Calculated properties

r2SCAN gives the (110) surface plane of cubic niobium monocarbide (NbC) (space group Fm-3m) (15.8 Å slab model cleaved along a stepped path, 4.48 Å by 6.34 Å cell, Nb atom 0.19 Å deeper than the atom nearest the vacuum) (remark: may depend on the slab's thickness; r2SCAN probably overstates the clean faces' magnetism) a net Bader charge of 1.71 e and a shortest Nb-C interatomic distance of 2.018 Å. r²SCAN + spin-orbit coupling + Boltzmann transport with a constant mean free path gives Li3In2 (space group R-3m) (r2SCAN structure) (remark: the same calculation in r2SCAN missed its lab check) an apparent carrier concentration from the magnitude of the mean Hall coefficient at 295 K of 1.73 ×10²² cm⁻³ and a Hall mobility at 295 K divided by the mean free path in nm of 2.07 cm²/(V s). rev-vdW-DF2 predicts that the loss of one H atom from adsorbed CH3CH2CH2 to the Ru(0001) surface, leaving CH3CH2CH* and H* (remark: this method missed its lab check) has a forward barrier E_a,fwd, referenced to the adsorbed reactant of 0.22 eV. r²SCAN+rVV10 predicts that the reaction MoO2Cl* + H2 → MoHOCl(OH)* on amorphous Ta2O5 with 4.7 OH per nm², carrying the product of O-H* + MoO2Cl2 → O-MoO2Cl* + HCl (lateral cell area: 1.27 nm²) (remark: one patch of a glass that a learned potential made; the precursor's own reaction is doubtful; the reference surface relaxed to a lower form; the slab has a lower form) has a d_TS(H–O) of the bond formed in the reaction of 1.27 Å, a d_TS(Mo–H) of the bond formed in the reaction of 1.92 Å, a H-H separation in the transition state, bond broken in the reaction of 1.02 Å and a lower bound on the imaginary frequency of the transition state of 1470 cm^-1. ωB97M-V/SMD//B3LYP-D4 predicts that the aqueous cleavage of the Ta-O bond of TaO(OH)2-OTaO(OH)2 (a cluster model of Ta2O5) by acetic acid (3 further explicit waters, etchant at 1 mol/L, a path on which the metal first binds the new group) (remark: this method missed its lab check; includes the metal's uptake of water; the metal may hold too few waters; forms with a further bridge, which can be much lower, were left out) has a relative free energy of the product complex (PC) at 25 °C, with the sum of the isolated reactants set to zero of -56.8 kJ/mol. harmonic transition-state theory on rev-vdW-DF2 gives the reaction Rh(cod)(Cp)* → Rh(cyclo[CH2CH2CHCHCH2CHCHCH])(Cp)* + H* on Rh(111) (cod: 1,5-cyclooctadiene) (remark: this method missed its lab check on barriers; a bond is so stretched that an adsorbate may be little more than its pieces) a log10 of the reverse rate constant in s⁻¹ at 300 °C, per site at unit coverages of -7.7. r2SCAN gives a freestanding 1.12-nm-thick (10-10)-oriented thin film of hexagonal molybdenum phosphide (MoP) (space group P-6m2) (asymmetric slab of 8 atomic layers, P-terminated top surface, T = 300 K, transport along [0001], projected onto atomic spheres) a fraction of the ballistic conductance carried by layer 1 from the top (P) of 6.9 %, a fraction of the ballistic conductance carried by layer 2 from the top (Mo) of 33.3 %, a fraction of the ballistic conductance carried by layer 3 from the top (P) of 1.8 %, a fraction of the ballistic conductance carried by layer 4 from the top (Mo) of 17.1 %, a fraction of the ballistic conductance carried by layer 5 from the top (P) of 1.2 % and a fraction of the ballistic conductance carried by layer 6 from the top (Mo) of 11.4 %. r²SCAN ΔSCF on r²SCAN+rVV10 geometries predicts that an O atom (bonded to H and C, and to Zr of the surface; donating an H bond to O) of intact adsorbed hexafluoroacetylacetone (enol) on hydroxyl-covered monoclinic ZrO2(-111) with a bridging OH density of 4.5 × 10¹⁴ cm⁻² (surface coverage 0.75 nm⁻²) (remark: its lab check passed, but had no case like this; at best metastable, as a reacted form is lower; a bond of the surface opens) has an O 1s core-level binding energy (CLBE, from the surface's pre-adsorption vacuum level, aligned to one measured peak) of 538.10 eV, an O 1s chemical shift referenced to the substrate's own O 1s line of 3.44 eV, an initial-state component of the O 1s binding energy shift with respect to the substrate line of 2.04 eV and a final-state term of ΔE_B(O 1s) relative to the substrate peak of 1.40 eV.